DFT results

Calculations on a Si dangling bond (backed by three Si, a model of the Pb1 centre) near the interface of SiO2/Si(001) (0.6 Å into the Si from interface 2, total charge 0, reaction: Si-H + H2O → Si-OH + H2) with hybrid DFT (HSE06) (remark: one path at one site in one model; not checked against measurements) yield an activation barrier in the forward direction of 1.49 eV.
With RPBE, we obtain for a Si dangling bond back-bonded to three C atoms near the SiO2/4H-SiC(11-20) interface (0.8 Å into the 4H-SiC from interface 1, total charge 0, reaction: Si• + H2 → Si-H + H) (remark: one path at one site in one model; the same calculation in HSE06 missed its lab check) an activation barrier in the forward direction of 0.78 eV.